According to r2SCAN+rVV10, a Mg adatom on Cu(110) has a distance to the nearest Cu atom (at its lowest site) of 2.57 Å, a height above the clean surface's outermost atom (at its lowest site) of 1.41 Å, a Bader charge (at its lowest site) of 1.25 e and a magnitude of its Hirshfeld spin moment (at its lowest site) of 0.00 μB.